DFT results

C8H6O6Pb in P-1, triclinic
functional: r2SCAN+rVV10
elastic constant C44: 28.5 GPa
elastic constant C55: 7.0 GPa
elastic constant C66: 10.8 GPa
elastic constant C14: -0.6 GPa
elastic constant C15: 1.8 GPa
elastic constant C16: 2.9 GPa

RhPt2Cu in R-3m, rhombohedral
functional: DFT-r2SCAN
net magnetic moment μ: 0.23 Bohr magnetons per atom

ordered ScSe0.8S0.2 in I4/m, tetragonal
functional: DFT-r2SCAN
n(Sc 3d) per atom summed over filled states: 2.0
band center ε_3d − E_F of occupied Sc states: -3.28 eV
n(Se 4p) per atom summed over filled states: 4.8
band center ε_4p − E_F of occupied Se states: -5.15 eV
n(S 3p) per atom summed over filled states: 4.7
band center ε_3p − E_F of occupied S states: -5.95 eV

LiBaLaBr6 in P-31c, trigonal
functional: r2SCAN+rVV10
electron effective mass for density of states calculations: 45 m_e
effective DOS N_c (T = 300 K): 7.7e+21 cm⁻³
energy separation between the two lowest conduction bands: 0.00 eV
hole effective mass m_p*: 5.5 m_e
m_dh*: 12 m_e
effective DOS N_v (T = 300 K): 1e+21 cm⁻³

BaAg2SbTe4 in I222, orthorhombic
functional: r2SCAN+rVV10
⟨ε_2^inter⟩ (800–2500 nm): 6.7

C8H20N2O2S in C2/c, monoclinic
functional: r2SCAN+rVV10
modulus of the nitrogen nuclear quadrupole coupling e²Qq/h: 4.87 MHz
max. NQR freq. (N): 4.09 MHz
electric field gradient V_zz at S: 3.23 ×10²¹ V/m²
asymmetry parameter of the electric field gradient at S: 0.33
modulus of the sulfur nuclear quadrupole coupling e²Qq/h: 5.42 MHz
max. NQR freq. (S): 2.76 MHz

Zr2FeCu in Fm-3m, cubic
functional: DFT-r2SCAN
DOS at the Fermi level: 0.74 per eV per atom

TaCu in P4/nmm, tetragonal
functional: DFT-r2SCAN
volume: 14.8 A^3/atom